First-principles data

r²SCAN + SOC predicts that Hf$_{3}$Ni$_{12}$Zn intermetallic (space group P4/mmm, tetragonal) has a MAE density of 0.16 MJ/m³ and a magnetocrystalline energy of 0.20 meV per magnetic atom.
r2SCAN gives the 197Au Mössbauer spectrum of AuBe (space group P213) an electric quadrupole splitting at the gold nucleus of -0.51 mm/s, a principal component of the electric field gradient at the gold site of -4.78 ×10²¹ V/m² and an Au-site field-gradient asymmetry parameter of 0.00.
r²SCAN+U predicts that the europium gadolinium oxide EuGd$_{2}$O$_{4}$ (space group Fd$\bar{3}$m, cubic) has a T$_{CW}$ of 3.1 K.
r²SCAN + SOC gives TiMn$_{4}$Ga intermetallic (space group C2/m, monoclinic) a MAE density of 0.57 MJ/m³ and a magnetocrystalline energy of 0.078 meV per magnetic atom.
r2SCAN predicts that the 193Ir Mössbauer effect in potassium barium iridium oxide KBa$_{2}$IrO$_{4}$ (space group I4/mmm, tetragonal) has an electric quadrupole splitting at the iridium nucleus of 4.45 mm/s, a principal component of the electric field gradient at the iridium site of 26.7 ×10²¹ V/m² and an Ir-site field-gradient asymmetry parameter of 0.72.
r2SCAN gives V2AuAl (space group I4/mmm) an Au quadrupolar coupling constant C$_{Q}$ (absolute value) of 346 MHz and a highest nuclear quadrupole resonance frequency of gold of 173 MHz.
r²SCAN+rVV10 predicts that 1T-PdS$_{2}$ (space group P$\bar{3}$m1, trigonal) has a lowest plasmon energy ħω_pl of 4.24 eV and an optical transparency window width ΔE above the plasmon of 0.00 eV.
r²SCAN + SOC gives Fe$_{5}$Co$_{2}$ intermetallic (space group P$\bar{1}$, triclinic) a cobalt orbital moment m$_{orb}$ for the [1 −0.17 −0.19] spin direction of 0.074 μB and a cobalt orbital moment m$_{orb}$ for the [1 0.56 0.65] spin direction of 0.074 μB.